Computed values

[rev-vdW-DF2] atomic Br coadsorbed with 6.2 preadsorbed I atoms per nm² on Mo(110), A = 1.12 nm² (remark: this method missed its lab check on clean surfaces): adsorption energy ΔE_ads (exothermic negative) = -3.44 eV, coverage-induced change in adsorption energy from the clean surface (positive if weaker) = 0.61 eV
[rev-vdW-DF2//r²SCAN+rVV10] SF₆ on fluorinated monoclinic HfO₂(001) with F_br at 7.6 nm⁻², not dissociated, surface concentration 0.95E14 cm-2 (remark: not checked against measurements; one of several forms of this termination; the surface is metastable, as it has a lower form): adsorbate binding energy E_b (more negative = stronger binding) = -0.25 eV
[RPBE//rev-vdW-DF2] monatomic chlorine adsorbed on the (100) facet of CoSi terminated by both Co and Si after adsorption of 15.4 silicon atoms per square nanometer, A = 1.17 nm² (remark: the same calculation in rev-vdW-DF2 missed its lab check on clean surfaces; the surface itself rearranges; the layer rearranges into a higher form than its reference, and a lower one may exist): adsorption energy ΔE_ads (exothermic negative) = -3.34 eV, coverage-induced change in adsorption energy from the clean surface (positive if weaker) = -0.33 eV
[RPBE-D3//r²SCAN+rVV10] atomic Cl adsorbed on fluorinated bixbyite Y2O3(111), with 3.1 bridging F per nm², coverage of 0.52 × 10¹⁴ cm⁻² (remark: not checked against measurements; a self-trapped state could be lower; the gap nearly closes, so it's sensitive to the cell and method): adsorbate binding energy E_b (more negative = stronger binding) = -2.10 eV, E_ad referenced to 0.5 Cl₂ = -0.81 eV
[RPBE-D3//r²SCAN+rVV10] SiMe2(NMe2)2 adsorbed on bare bixbyite In2O3(111), not dissociated, surface concentration 0.56E14 cm-2 (remark: not checked against measurements): adsorbate binding energy E_b (more negative = stronger binding) = -1.35 eV
[RPBE-D3//r²SCAN+rVV10] atomic O adsorbed on amorphous Al2O3 with 7.2 OH per nm², coverage 0.90 per nm² (remark: not checked against measurements; one small patch, and a learned potential made the glass; the surface is metastable, as it has a lower form; at best metastable, as a reacted form is lower in r2SCAN+rVV10; a bond of the surface opens): adsorbate binding energy E_b (more negative = stronger binding) = -1.75 eV, E_ad referenced to 0.5 O₂ = 1.15 eV
[optB88-vdW//rev-vdW-DF2] C2H4 adsorbed on Al/Ni-terminated NiAl(110) (remark: the same calculation in rev-vdW-DF2 missed its lab check): adsorption energy ΔE_ads (exothermic negative) = -0.44 eV, energy of formation from CH₄(g) and H₂(g) = 1.88 eV
[r²SCAN+rVV10] CO on anatase TiO₂(101) fluorinated to 5.2 nm⁻² terminal F plus 5.2 nm⁻² bridging F, not dissociated, surface concentration 0.86E14 cm-2 (remark: not checked against measurements): adsorbate binding energy E_b (more negative = stronger binding) = -0.15 eV